Simulation summary

rhombohedral Ca2Pd3Zn [R-3m], Zr_Ca, site fraction 1/8 by DFT (LDA) (remark: doubtful: it includes the strain energy of another functional's geometry) => substitution energy E_sub 1.01 eV
MoCoNi2Si5 [Imm2] by DFT-PBEsol => mean atomic volume 13.3 Å³ per atom